Simulation summary

C1 Ga1 Nb1 Ti1 (No. 164) was studied in PET-OMat-S (machine-learned potential), where its lowest Γ-point phonon frequency excluding acoustic modes (imaginary reported as negative) equals 85.29 cm-1.